compound	symmetry	method	volume [Å³ per atom]
Sr3RuCrO7	Amm2	PBE+U	13.3